## Sr3Mg4Y in P4/mmm
SCAN results
density of states within about 0.4 eV of the Fermi energy: 0.867 states/eV per atom

## Nb2WSi6 in C222
GGA-PBEsol results
incompressibility: 202 GPa

## diniobium carbide in P-3m1, (10-10) surface, 8.1-Å-thick slab
GGA-PBEsol results
density of states within about 0.2 eV of the Fermi energy: 0.882 states/eV per atom

## Ag6P2Te7S in Pm
GGA-PBEsol results
average volume per atom: 28 Å³ per atom

## Zn6S5Se in C222, Ag substitutional on Zn (Ag_Zn) (next to 4 S), 1 in every 12 substituted
GGA-PBEsol results
remark: doubtful
total spin moment ms of the cell: 0.130 μ_B
highest spin moment of any atom: 0.024 μ_B

## barium iron niobate in Fm-3m
HSE results
remark: not the ground state
calculated width of the largest electronic gap close to EF: 2.718 eV
calculated energy gap between occupied and unoccupied states: 2.718 eV
highest spin moment of any atom: 4.213 μ_B

## InGaAlP3 in Pm, neutral In antisite on the P site (In_P) (next to 1 Al, 1 Ga and 2 In), 24-atom supercell
r2SCAN+SOC results
calculated energy gap between occupied and unoccupied states: 0.000 eV

## Sn2Ge3 in I4_1, neutral Ge antisite on the Sn site (Ge_Sn), 30-atom supercell
TPSS results
density of states within about 0.4 eV of the Fermi energy: 0.063 states/eV per atom